With r2SCAN+D4, we obtain for monoclinic La₂Zn₂In₃ (P2₁/m, No. 11) (remark: doubtful: the average over energy may be far from the value at the Fermi level itself, and can even change the other way) a density of states N(E) averaged over approximately EF ± 0.4 eV of 0.412 states/eV per atom. Calculations on a neutral W vacancy (next to 4 Mo and 4 W) in cubic W₃Mo (Fm-3m, No. 225) (supercell size: 32 atoms) with r²SCAN (remark: doubtful) yield a density of states N(E) averaged over approximately EF ± 0.4 eV of 0.450 states/eV per atom. With PBEsol, we obtain for a neutral Ir-on-Au antisite in cubic V₆IrAu (Pm-3, No. 200) (supercell size: 32 atoms) a density of states N(E) averaged over approximately EF ± 0.4 eV of 1.014 states/eV per atom. With r²SCAN, we obtain for a Cu-on-Pd substitution in tetragonal ScPdNi₂ (P4/mmm, No. 123) (1/8 substitution) a density of states N(E) averaged over approximately EF ± 0.4 eV of 0.631 states/eV per atom and a largest local spin magnetic moment μ_spin of 0.335 μB.